Simulation summary

According to HSE06 (partly with r2SCAN force constants) + T-matrix and Boltzmann transport, Fe_i in 4H-SiC (4H polytype, charge +2, no free-carrier scattering, 1e20 defects/cm³) (remark: the same calculation in r2SCAN missed its lab check on dopants that give free carriers; the defect's scattering is probably a little low) has a mode-averaged phonon-defect scattering rate at 2 THz with only the interatomic force constants (IFCs) perturbed of 0.038 ns⁻¹, a mode-averaged phonon-defect scattering rate at 3 THz with only the interatomic force constants (IFCs) perturbed of 0.19 ns⁻¹, a mode-averaged phonon-defect scattering rate at 4 THz with only the interatomic force constants (IFCs) perturbed of 0.60 ns⁻¹, a mode-averaged phonon-defect scattering rate at 6 THz with only the interatomic force constants (IFCs) perturbed of 3.7 ns⁻¹, a mode-averaged phonon-defect scattering rate at 8 THz with only the interatomic force constants (IFCs) perturbed of 45 ns⁻¹ and a mode-averaged phonon-defect scattering rate at 12 THz with only the interatomic force constants (IFCs) perturbed of 96 ns⁻¹.